Simulation summary

TiLa3Sb5 (space group P63/mcm, no. 193), Hf_Ti defect, 1 of 4 replaced by SG4 (remark: doubtful) → DOS near EF (about ±0.4 eV) 0.377 states/eV per atom
MoYRa2O6 (space group Fm-3m, no. 225) by PET-MAD-S 1.6 (machine-learned potential) → softest optical mode frequency at q = 0 (negative if unstable) 94.22 cm^-1
PbPd2Sc2 (space group P4/mbm, no. 127), Al_Pb defect, 1 of 6 replaced by r²SCAN+SOC → DOS near EF (about ±0.4 eV) 0.533 states/eV per atom
TiFe2Ga (space group Fm-3m), (110) surface, 6.1 Å film by DFT (LDA) (remark: doubtful) → DOS spin polarization near EF -33.78 %
IrSnSe4 (space group C2/m), sheet, 4 layers by r²SCAN+D3(BJ) → WF 5.94 eV
Hg2CdSTe2 (space group Cmc21, no. 36) by DFT-r2SCAN → E_form -0.35 eV/atom
ZrAg3NaSe4 (space group P-43m, no. 215), Sr_Na defect, 1 of 4 replaced by DFT-r2SCAN → cell parameter a 6.349 Å, avg. dopant–NN distance (4 neighbors) 2.999 Å, change in average atomic volume 1.850 %
Ag2FeLa5(010) (space group Pbam, no. 55), 12.2 Å thick layer by vdW-DF3-opt2 → WF 3.33 eV